Simulation summary

hydroxyl-terminated α-Al2O3(0001) at a bridging OH coverage of 15.3 nm⁻², Ga atom (in C4H10Ga; bonded to 2 C, and to 2 O of the surface) of the adsorbed product of the step O-H* + GaEt3 → O-GaEt2* + C2H6, surface coverage 0.73 nm⁻² by r2SCAN on r2SCAN+rVV10 geometries (remark: the product may have lower forms) => ground-state partial charge on Ga from Bader analysis 1.50 e, QTAIM charge of Ga in the presence of the core hole, including the hole's charge 1.80 e, Bader electrons gained by the adsorbate upon core-hole creation (overestimates the charge transfer) 0.24
low-density amorphous structure of InGaZnO4 at 4.75 grams per cubic centimetre, O atom (bonded to 2 In and 2 Zn; 2.89 Å from the defect) at interstitial H (charge +1; as a hydroxyl; nearest metals In at 2.6 Å, In at 2.7 Å, Zn at 3.0 Å, Zn at 3.6 Å and Zn at 3.8 Å) by r2SCAN (remark: such values missed their lab check; a learned potential made the glass) => nuclear quadrupole coupling constant C_Q of ¹⁷O 2.54 MHz, EFG asymmetry parameter η 0.30
(La, Nb)-codoped t-HfO2 (P42/nmc) with dopants on 6.25% and 6.25% of cation sites, respectively, film constrained in plane to the (001) net of the polar phase, biaxially strained by 0%, own lowest-energy orientation, alloy modeled by one Hf28La2Nb2O64 SQS by LDA (remark: the same calculation in r2SCAN+rVV10 missed its lab check) => tr(ε^S)/3 (static, relative) 63.4, static permittivity normal to the film at fixed strain, with its fourfold axis in the film's plane 70.2, smallest principal value of ε_r^S (static) 21.0, intermediate principal value of the clamped static dielectric tensor 70.2, largest principal static dielectric constant at fixed strain 99.1
reactant complex of the gas-phase protolysis Rh(acac)(cod) + N2H4 → Rh(NH2NH)(cod) + Hacac, singlet; Hacac: acetylacetone (enol), acac: acetylacetonate, cod: 1,5-cyclooctadiene by ωB97X-D3(BJ) => S − ΣS(free reactants) at 298 K, 1 bar -146.5 J/(mol K), Hirshfeld charge of the first reactant fragment 0.06 e
diamond cubic Si (Fd-3m), interstitial Zr, net spin 2 μB at charge +2 and 3 μB at charge +1 by DD-r2SCAN (remark: the spin is unsure) => E(+2/+1) - E_VBM 0.22 eV, E_CBM - E(+2/+1) 0.93 eV; vs measured: Si (Fd-3m): defect level above the valence band 0.32 eV (for Zr, double donor, interstitial, activation energy), defect level above the valence band 0.32 eV (single crystal, for Zr, double donor, interstitial, DLTS)
α-cristobalite SiO2(101) surface with 4.9 Si-CH3 groups per nm², surface Si atom (bonded to 3 O, and to F of the adsorbate; 2.3 Å below the adsorbate-free surface's top heavy atom) beside reacted ClF3 (split into ClF (with no bond to the surface), CH3F (with CH3 from the slab, with no bond to the surface) and F (on Si)), surface coverage 0.61 nm⁻² by r2SCAN on r2SCAN+rVV10 geometries (remark: other products may be lower) => ground-state partial charge on Si from Bader analysis 3.24 e, QTAIM charge of Si in the presence of the core hole, including the hole's charge 3.54 e
the reaction cyclo[CH(O)CHCHCHCH]* → CHCHCHCHCHO* on Ru(0001) by r2SCAN+rVV10//rev-vdW-DF2 (remark: the same calculation in rev-vdW-DF2 missed its lab check) => E_TS − E_IS, with the adsorbed reactant as initial state 0.62 eV
SiPh(OMe)3 adsorbed on W(110), with half a layer of O in threefold hollows (2×1), 0.59 intact molecules per nm² by r2SCAN+rVV10 => E_def(surface) 0.22 eV, deformation energy of the adsorbate 0.39 eV, interaction energy of the deformed adsorbate and surface -2.20 eV, dispersion component of the adsorption energy from the nonlocal correlation functional -1.04 eV
regular O atom (as a self-trapping site) near the interface of amorphous HfO2 on amorphous SiO2, 0.3 Å into the amorphous HfO2 from interface 1, at a site bonded to 1 Hf + 1 Si, Fermi level at the VBM of amorphous HfO2 by r2SCAN (remark: one site in one model; not checked against measurements) => E_f(q = 0) relative to the neutral as-built site 0.00 eV
Dy2O3 (Ia-3), interstitial As by G0W0@r2SCAN + r2SCAN relaxation energies (remark: a lower state may be missing; the host's gap may be too narrow; not converged with the cell's size; not checked against measurements; 4f levels left out) => E(-1/-3) - E_VBM 4.23 eV
SiHCl3 adsorbed on β-Si3N4(0001) with 6.0 OH and 6.0 NH per nm², coverage 0.67 per nm², intact by RPBE-D3//r2SCAN+rVV10 (remark: not checked against measurements; the surface is metastable, as it has a lower form) => adsorbate binding energy E_b (more negative = stronger binding) -0.42 eV
clean anatase TiO2(101) surface, Hf atom (in C6H18HfN3; bonded to 3 N, and to 3 O of the surface) of the adsorbed product of the step Hf(NMe2)4 → Hf(NMe2)3* + NMe2*, surface coverage 0.86 nm⁻² by r2SCAN ΔSCF on r2SCAN+rVV10 geometries (remark: its lab check passed, but had no case like this; its calibration, in a metal, may not carry over; the product may have lower forms; less sure for a transition metal in a compound) => Hf 4f7/2 core ionization energy (relative to the vacuum level of the surface with no adsorbate, calibrated using one experimental peak) 21.75 eV
gas-phase reaction Sn(OEt)2 → SnH(OEt) + MeCHO by PBE0-D3(BJ) => magnitude of the imaginary frequency at the transition state 296 1/cm, C-H distance of the breaking bond at the TS 1.952 angstrom, Sn-O distance of the breaking bond at the TS 2.295 angstrom, d_TS(Sn-H), forming bond 1.840 angstrom
tetragonal BaTiO3(001) film (space group P4mm) between two short-circuited RuO2-terminated SrRuO3(001) electrodes, 17 cation planes thick, ending in BaO, cubic perovskite SrRuO3 strained to fit the film, abrupt single-domain model, with Sr in place of all the outermost cations at its top interface, polarized away from the top interface by r2SCAN+rVV10 (remark: not checked against measurements) => zero-field out-of-plane polarisation of the structure at the centre of the film 20.0 μC cm⁻², mid-film strain along the film normal, referenced to bulk with identical in-plane lattice constants -1.1 %, average out-of-plane polar cation–anion displacement in the bulk 0.14 angstrom
Ge in place of one Si atom in the top plane of the Mo/Si-terminated tetragonal MoSi2(110) surface by rev-vdW-DF2 => vertical offset of Ge above the highest atoms of the clean substrate 0.22 angstrom, off-centre displacement of the germanium atom 0.22 angstrom, Ge–Si nearest-neighbour distance 2.58 angstrom, Ge–Mo nearest-neighbour distance 2.64 angstrom, Ge Bader charge -0.19 e, maximum host-atom displacement Δr_max 0.06 angstrom
Rh (Fm-3m, no. 225), hop of a single Ag impurity into an adjacent Rh vacancy, 2.69 Å hop along (0, 0.5, 0.5) in fractional coordinates by PBEsol (remark: not checked against measurements) => saddle-point energy relative to the initial state 1.06 eV